Calculated properties

With r2SCAN+D4, we obtain for the tetragonal BiLaO2Te(100) surface [I4mm] (4.0 Å film) an ionization potential of 4.6 eV. Calculations on the monoclinic PbCO2Cl(110) surface [C2/m] (8.3 Å film) with HSE12s yield an ionization potential of 7.7 eV. Calculations on the orthorhombic BiSrLi(100) surface [Pnma] (4.0 Å film) with DFT (r2SCAN) yield an ionization potential of 2.8 eV. With DFT (PBEsol), we obtain for the monoclinic AlBN2(010) surface [Pc] (5.6 Å film) an ionization potential of 5.1 eV. With DFT (LDA), we obtain for a sheet of TiP2S6 [R3] (2 layers) an ionization potential of 6.6 eV. With DFT (PBEsol), we obtain for the tetragonal hafnium dioxide(101) surface [P42/nmc] (8.8 Å film) an ionization potential of 6.8 eV. With DFT (PBEsol), we obtain for the trigonal Al3InPAs3(11-20) surface [P3m1] (4.0 Å film) an ionization potential of 5.7 eV. With DFT (LDA), we obtain for the rhombohedral Al2Ga2NP3(11-20) surface [R3m] (5.5 Å film) an ionization potential of 5.5 eV. With TM, we obtain for the monoclinic lead(IV) oxide(110) surface [C2/m] (8.8 Å film) an ionization potential of 6.7 eV. Calculations on the rhombohedral LaBaNO(11-20) surface [R3m] (11.3 Å film) with r2SCAN+rVV10 yield an ionization potential of 2.2 eV. With HISS, we obtain for the (10-10) surface of CsInBr3 [R-3] (4.7 Å film) an ionization potential of 6.0 eV. With hybrid DFT (HSE06), we obtain for the point defect Br_Cl in a sheet of CoO8Cl2 (1 in 6) (remark: doubtful) an ionization potential of 9.3 eV.